Simulation summary

When the gas-phase proton-transfer reaction PtCl2(CO)2 + HCOOH → Pt(HCOO)Cl(CO)2 + HCl is calculated with ωB97X-D3(BJ), the activation entropy ΔS‡ at 298 K and 1 bar for the singlet pathway from isolated reactants is -176.1 J/(mol K) and the ZPE correction to the singlet barrier height measured from the isolated reactants is 1.1 kJ/mol.
We ran HSE06 on r2SCAN geometries on a Zn atom (bonded to 3 O and 1 H; to 4 O without the defect; 1.71 Å from the defect) at interstitial H (charge -1; as H on metal; nearest metals Zn at 1.6 Å, Zn at 1.7 Å, In at 3.3 Å, Zn at 3.4 Å and Zn at 3.4 Å) in InGaZnO4 in a low-density amorphous state at 5.24 g/cm³ (remark: such values missed their lab check; a learned potential made the glass; usually not the lowest form at this charge) and found that its zinc-67 quadrupolar coupling C_Q is -14.7 MHz.
When a C atom (bonded to H, 2 C and Co; one of 5 alike) of intact adsorbed CoCp(CO)2 on clean (0001) surface of ruthenium (coverage 0.99 per nm²) is calculated with r2SCAN on r2SCAN+rVV10 geometries (remark: at best metastable, as a reacted form is lower), the ground-state Bader charge of C is -0.18 e, the Bader charge on C in the core-hole state, including the charge of the hole is -1.24 e, the Bader electrons gained by the adsorbate upon core-hole creation (overestimates the charge transfer) is 0.78 and the initial-state ΔBE(C 1s) range across like atoms (max − min) is 0.10 eV.
We ran r2SCAN + one-dimensional multiphonon theory with HSE06 coupling on Fe on Si's site in alpha-quartz SiO2 in P3221 (net spin 5 μB at charge -1 and 4 μB at charge -2) (remark: the repulsion is overstated; depends on where the coupling is taken; such values missed their lab check badly, and real capture can be far faster) and found that its direct multiphonon electron capture cross-section at 300 K, charge state -1 is 2.3e-24 cm².
We ran optB88-vdW//rev-vdW-DF2 on the reaction SiI3OC(CH3)(CHC(CH3)(O))* → acac* + SiI3* on Si-terminated PtSi(011) (axes b < a < c) (acac: acetylacetonate) (remark: the same calculation in rev-vdW-DF2 missed its lab check; only an estimate, as no saddle converged) and found that its saddle-point energy with respect to the gaseous reactant is -1.75 eV.
We ran harmonic transition-state theory on r2SCAN+rVV10//rev-vdW-DF2 on the reaction SiH2F* → SiHF* + H* on Ir(211) (remark: the same calculation in rev-vdW-DF2 missed its lab check on barriers; the saddle is mainly another motion than the bond's breaking) and found that its log10 of the backward rate constant in site⁻¹ s⁻¹ at 300 °C and unit coverages is -1.7.
We ran RPBE ΔSCF on r2SCAN+rVV10 geometries on an Al atom (bonded to 3 C, and to 3 Rh of the surface) of intact adsorbed AlMe3 on clean (111) surface of rhodium (coverage 1.01 per nm²) (remark: not checked against measurements) and found that its core-level Al 2p3/2 binding-energy shift (relative to Al bonded to 3 C in gaseous AlMe3, after adding the adsorbate-free surface's work function) is -1.53 eV.
We ran HSE06-D3//r2SCAN+rVV10 on acetylacetone (enol) adsorbed on Si(111), with one CH3 on each top Si atom (coverage 0.87 per nm², intact) (remark: not checked against measurements) and found that its E_ads (negative for stable adsorption) is -0.41 eV.
We ran TASK on Ti_In + H near the interface of amorphous HfO2 on amorphous In2O3 (3.0 Å into the amorphous In2O3 from interface 1) (remark: one site in one model; shallow levels aren't counted) and found that its stable charge state at the VBM of amorphous In2O3 is 4 e and its charge state of lowest formation energy at the conduction band minimum of amorphous In2O3 is 2 e.
We ran LAK on r2SCAN geometries on an O atom (bonded to 1 In, 2 Ga and 1 Zn; 3.18 Å from the defect) at an O vacancy (charge 0; the missing O was bonded to 2 In and 2 Ga; nearest metals In at 1.9 Å, Ga at 2.2 Å, In at 2.3 Å, Ga at 2.4 Å and In at 2.9 Å) in amorphous 3:2:1 indium-gallium-zinc oxide (remark: such values missed their lab check; a learned potential made the glass) and found that its NQCC C_Q for ¹⁷O is 3.01 MHz.
When the reaction C4H9S* + NH3 → BuSH + NH2* at a full inhibitor layer of butanethiol (bound by BuSH → C4H9S* + ½ H2; 6.1 per nm²) on bare copper(111) (1.48 nm² cell) is calculated with RPBE//r2SCAN+rVV10 (remark: r2SCAN+rVV10 missed its lab check on layers' densities and losses; a higher saddle may lie on the way; other bonds change too), the largest barrier from any local minimum along the path is 0.97 eV.
When a Si atom (bonded to 1 H at 1.53 Å and 4 O at 1.70 to 1.74 Å; bonded to the added H; 0.6 Å into the amorphous SiO2 from the interface) at interstitial H (charge -1; 0.8 Å into the amorphous SiO2 from the interface) in a stack of monoclinic HfO2(001) on amorphous SiO2 is calculated with r2SCAN ΔSCF on HSE06 geometries (remark: atoms' shifts narrowly missed their lab check; one small model of the interface; the frozen core made Si's shifts 12% too large in test molecules), the Si 2p binding energy shift with respect to the same atom without the defect is -1.06 eV.